D022-TiGa$_3$ was studied in TASK (remark: not checked against measurements), where its Sharvin conductance per unit area through the (001) plane equals 0.499 ×10¹⁵ S/m², its Sharvin conductance per unit area through the (100) plane equals 0.548 ×10¹⁵ S/m², its Sharvin conductance per unit area through the (110) plane equals 0.500 ×10¹⁵ S/m², its Sharvin conductance per unit area through the (101) plane equals 0.549 ×10¹⁵ S/m², its Sharvin conductance per unit area through the (111) plane equals 0.505 ×10¹⁵ S/m² and its ballistic conductance per area, mean over all planes equals 0.525 ×10¹⁵ S/m². wurtzite AlN doped with 33.3% Gd on the cation sites ((0001) layer biaxially strained by 0%, one Al$_{32}$Gd$_{16}$N$_{48}$ quasirandom cell, no configurational averaging) was studied in DFT (r2SCAN) (remark: the same calculation in r2SCAN+rVV10 missed its lab check), where its thickness coupling coefficient kt² equals 9.5 %. A Ga atom (bonded to 4 O; 2.53 Å from the defect) at interstitial H (charge -1; as a hydroxyl; nearest metals Ga at 2.5 Å, Ga at 2.6 Å, Ga at 2.6 Å, In at 2.7 Å and Ga at 3.4 Å) in amorphous In-Ga-Zn oxide (In:Ga:Zn = 1:2:1) was studied in DFT (r2SCAN) (remark: not checked against measurements; a learned potential made the glass; metals trap two of the electrons, and in HSE06 such forms are almost never as stable as charge +1; includes a lasting rearrangement of the glass; without the cell's charged background, about 0.2 eV higher per unit of positive charge; with the core hole its sign may differ), where its Ga 1s binding energy shift in the initial-state approximation, relative to the Ga mean in the pristine film equals 0.13 eV and its initial-state Ga 1s core-level binding energy shift relative to the same atom in the defect-free structure equals 0.46 eV. a 5-layer stack of WSe2 in AbA CaC AcA CaC AcA stacking (sites labeled bottom to top, uppercase for anions and lowercase for cations) was studied in r2SCAN+rVV10 (remark: not checked against measurements), where its computed bandgap equals 1.22 eV. Within LAK on r2SCAN geometries, an O atom (bonded to 3 Ga; 3.93 Å from the defect) at interstitial H (charge -1; as a hydroxyl; nearest metals Ga at 2.4 Å, Ga at 2.4 Å, Ga at 2.8 Å, Ga at 3.0 Å and Ga at 3.3 Å) in amorphous Ga$_2$O$_3$ (a-Ga$_2$O$_3$) (remark: such values missed their lab check; a learned potential made the glass; metals trap two of the electrons, and in HSE06 such forms are almost never as stable as charge +1; includes a lasting rearrangement of the glass) is found to have an electric quadrupole coupling constant C_Q of the O-17 nucleus of 6.35 MHz. Within harmonic transition-state theory on optB88-vdW//rev-vdW-DF2, the reaction Rh(cod)(Cp)* → Rh(cyclo[CH2CH2CHCHCH2CHCHCH])(Cp)* + H* on Rh(111) precovered with 1.3 (Cp) per nm² (1.57 nm² cell, cod: 1,5-cyclooctadiene) (remark: the same calculation in rev-vdW-DF2 missed its lab check on clean surfaces' barriers; any barrier to entering the layer is left out; may be too fast, as any rise to the separated fragments isn't counted) is found to have a log10 γ (reaction probability per gas-phase collision with the surface, no blocking by the layer, 300 °C) of 0.0. Within B3LYP-D4/C-PCM, the intermediate in the aqueous cleavage of the Si-Si bond of Si(SiH3)2(OH)-SiH3 (a cluster model of silicon) by HF (3 further explicit waters, etchant at 1 mol/L, associative path; at this point: adduct) is found to have a Si–Si(leaving group) distance of 2.351 Å, a Si–F bond distance (new bond) of 1.847 Å and an angle of the new bond relative to the bond to the leaving group of 87 deg. A C atom (bonded to H, 2 C and Ru; one of 4 alike) of intact adsorbed (benzene)(1,3-cyclohexadiene)ruthenium on bare Mo(110) (coverage 0.89 per nm²) was studied in r2SCAN+rVV10 (remark: partly dissociated, with a bond stretched by over 18%), where its C-H bond distance equals 1.09 Å, its minimum bond distance r$_{min}$(C–C) equals 1.42 Å, its longest C–C bond length equals 1.52 Å, its C-Ru bond distance equals 2.19 Å and its vertical distance above the highest heavy atom of the adsorbate-free surface equals 3.6 Å. Within ωB97M-V//r2SCAN+rVV10, hexafluorobutadiene adsorbed on bare monoclinic HfO2(-111) (non-dissociative adsorption, θ = 0.76 nm⁻²) (remark: not checked against measurements; at best metastable, as a reacted form is lower in r2SCAN+rVV10) is found to have a ΔE$_{ads}$ (negative means binding) of -2.19 eV. ZrO$_2$:Sc (Pca2₁, 6.25% cation-site substitution, 1.56% of O sites vacant for charge balance) ((001) film, 0% biaxial strain, Zr$_{30}$Sc$_2$O$_{63}$ SQS cell, homogeneous polarization switching via the tetragonal phase) was studied in DFT-PBEsol (remark: not checked against measurements), where its polarisation switching barrier equals 32.1 meV per formula unit, its ΔE between final and initial polarization states, E$_{final}$ − E$_{initial}$, with dopants kept on their original sites equals 4.2 meV per formula unit and its switched charge density along c divided by two (P$_s$) equals 50.3 μC cm⁻². the Σ77 (645)[11-2] symmetric tilt grain boundary in CsCl-type RhAl was studied in r2SCAN + Landauer transport (remark: this method missed its lab check on pure metals' clean boundaries; may not be converged), where its resistance-area product equals 3.04 fΩ m², its R̄ equals 56.1 % and its areal Landauer conductance equals 0.1845 ×10¹⁵ S/m². Within PBEsol ΔSCF on r2SCAN+rVV10 geometries, a Cl atom (bonded to Si, and to Al of the surface; one of 2 alike) of intact adsorbed SiH2Cl2 on clean (111) surface of aluminum (surface coverage 0.91 nm⁻²) (remark: not checked against measurements; partly dissociated, with a bond stretched by over 18%; at best metastable, as a reacted form is lower) is found to have a ΔBE(Cl 2p3/2) vs. Cl bonded to Si in SiH$_2$Cl$_2$(g) (adsorbate-free surface work function Φ added) of -3.45 eV. Within ωB97M-V//ωB97X-D3(BJ), the gas-phase formation of RhH(PF3)2 and SiHCl3 from RhCl(PF3)2 and SiH2Cl2 via ligand exchange (remark: not checked against measurements) is found to have a relative enthalpy ΔH of the singlet TS in step 2 of 2 at 298 K (separated reactants as zero) of -54.3 kJ mol⁻¹. A Zn atom (bonded to 5 O; to 4 O without the defect; 3.50 Å from the defect) at an O vacancy (charge 0; the missing O was bonded to 4 In; nearest metals In at 1.9 Å, In at 2.2 Å, In at 2.6 Å, In at 2.7 Å and Zn at 3.2 Å) in amorphous In-Ga-Zn oxide (In:Ga:Zn = 2:1:1) was studied in DFT (r2SCAN) (remark: such values missed their lab check; a learned potential made the glass; the sign means little, as η is near 1), where its QCC C_Q for Zn-67 equals -26.0 MHz and its asymmetry parameter of the nuclear quadrupole interaction equals 0.90. Within PBE0-D3(BJ), gaseous SnH3(tBu) is found to have a permanent electric dipole moment of 0.97 D, an orbital energy of the HOMO of -7.24 eV, a computed E$_{gap}$ (HOMO-LUMO) of 6.93 eV, a zero-point energy (ZPE) of 369.2 kJ mol⁻¹, an entropy at 298 K and standard pressure of 368 J/(mol K) and a harmonic frequency of the strongest IR band of 1917 cm-1. Within r2SCAN+rVV10//rev-vdW-DF2, the reaction 7 CoSi(s) + Co(Me-amd)2(g) → 4 Co2Si(s) + Si3N4(s) + 7/2 C(s) + 9/2 CH4(g) (Me-amd: N,N'-dimethylacetamidinate) (remark: this method missed its lab check, putting depositions too far uphill) is found to have an electronic energy change of the reaction, ΔE of -10.22 eV, a Gibbs reaction energy at 200 °C, all gases at 1 bar each of -11.94 eV, a Gibbs reaction energy at 300 °C, all gases at 1 bar each of -12.22 eV and a Gibbs reaction energy at 400 °C, all gases at 1 bar each of -12.49 eV.